[PW91] ordered AlP0.5Sb0.125As0.375 [R3m] (remark: doubtful: it includes the strain energy of another functional's geometry): ΔH_mix relative to Al2PAs (R3m) and Al2PSb (R3m) = 8.576 meV/atom